Simulation summary

* CdMoO₆Te (space group P4̄2₁m), sheet, thickness 1 layer: PBE+D3(BJ) conduction band minimum below the vacuum level 4.76 eV
* WZ indium monoarsenide (101̄0) surface, film thickness 3.8 Å: RPBE conduction band minimum below the vacuum level 3.65 eV [measured: InAs (cubic, F-43m): electron affinity = 4.9 eV]
* GaIn₂Sb₃ (100) surface (space group I4̄m2), film thickness 9.2 Å: PBE conduction band minimum below the vacuum level 4.04 eV
* Na₂Te (disodium telluride) (space group Fm3̄m), (111) slab, film thickness 8.4 Å: HSE06@PBE conduction band minimum below the vacuum level 1.73 eV
* Br₂ClCsGe (010) surface (space group Cm), film thickness 16.0 Å: PBE+D3(BJ) conduction band minimum below the vacuum level 3.68 eV
* AlGaP₂ (112̄0) surface (space group R3m), film thickness 5.8 Å: PBE+D3(BJ) conduction band minimum below the vacuum level 5.04 eV
* epsilon-lutetium sesquisulfide (0001) surface, film thickness 12.0 Å: PBEsol conduction band minimum below the vacuum level 4.98 eV
* BN (boron nitride), (110) film, roughly 9 Å in thickness, outermost B sites occupied by Al: r2SCAN conduction band minimum below the vacuum level 2.43 eV
* alpha-cristobalite silicon(IV) oxide (001) surface (space group P4₁2₁2), film thickness 8.9 Å: PBE conduction band minimum below the vacuum level 4.51 eV [measured: SiO2 (amorphous): electron affinity = 0.9 eV (300 K, approximate)]
* wurtzite boron monophosphide (101̄0) surface, film thickness 11.0 Å: HSE06@PBE conduction band minimum below the vacuum level 4.11 eV
* AlGaN₂, (11-20) film, roughly 8 Å in thickness, outermost Ga sites occupied by Sc: PBEsol conduction band minimum below the vacuum level 2.11 eV
* Pb4SnSe4Te (space group R3m), (11-20) surface, 4.3 Å film: PBE conduction band minimum below the vacuum level 3.30 eV
* CdMgTe2 (space group P3m1), (11-20) surface, 9.3 Å film: PBE conduction band minimum below the vacuum level 3.66 eV
* thortveitite (scandium pyrosilicate), (110) slab, film thickness 10.3 Å: LDA conduction band minimum below the vacuum level 3.52 eV
* GaAl4P5 (space group Imm2), (100) surface, 5.8 Å film: revPBE+D3(BJ) conduction band minimum below the vacuum level 5.07 eV
* Ga₂STe, sheet: LDA (remark: doubtful) conduction band minimum below the vacuum level 4.24 eV
* chalcopyrite copper aluminium ditelluride (110) surface, film thickness 6.4 Å: HSE06 conduction band minimum below the vacuum level 4.91 eV
* MoS₂ (moly disulfide), Fe dopant on a Mo site in a sheet, 25% Fe substitution: LDA conduction band minimum below the vacuum level 5.12 eV
* BiSbSe2Te (space group R3m), sheet, 1 layer: PBE+D3(BJ) conduction band minimum below the vacuum level 4.67 eV
* SnO₂ (tin(IV) oxide) (space group P3₂21), (0001) slab, film thickness 10.6 Å: HSE06@PBE conduction band minimum below the vacuum level 5.58 eV [measured: SnO2 (P42/mnm): electron affinity = 4.8 eV]
* ZnSnN2 (space group P3m1), (11-20) surface, 3.4 Å film: PBEsol conduction band minimum below the vacuum level 4.64 eV
* ScInO3 (space group R3c), (11-20) surface, 10.8 Å film: HSEsol conduction band minimum below the vacuum level 4.20 eV
* WSSe, sheet: PBEsol (remark: doubtful) conduction band minimum below the vacuum level 3.29 eV
* c-elemental silicon (001) surface, 6.8-Å-thick slab passivated with hydrogen: PBE conduction band minimum below the vacuum level 3.61 eV
* MoS₂Se₂W (space group Cm), sheet, 2-layer slab: r²SCAN+D3(BJ) conduction band minimum below the vacuum level 4.10 eV
* ZrTiO₄ (zirconium titanate) (space group P2₁/m), (010) slab, film thickness 7.7 Å: AM05 conduction band minimum below the vacuum level 3.49 eV
* Ge₂SSe (010) surface (space group Cm), film thickness 5.8 Å: RPBE conduction band minimum below the vacuum level 3.99 eV
* chlorargyrite (silver monochloride), (001) slab, film thickness 5.5 Å: r2SCAN conduction band minimum below the vacuum level 4.11 eV [measured: AgCl (Fm-3m): electron affinity = 3 eV]
* SrB₆ (strontium boride) (space group Pm3̄m), (311) slab, film thickness 5.0 Å: r2SCAN conduction band minimum below the vacuum level 3.24 eV
* In₂SSe (space group R3m), sheet, 3-layer slab: r²SCAN+D4 (remark: doubtful) conduction band minimum below the vacuum level 4.82 eV
* ScNbO4 (space group I41/a), (001) surface, 10.6 Å film: PBEsol conduction band minimum below the vacuum level 4.39 eV
* Hf₃S₄Se₂ (space group Cm), sheet, 2-layer slab: PBE+D3(BJ) conduction band minimum below the vacuum level 5.10 eV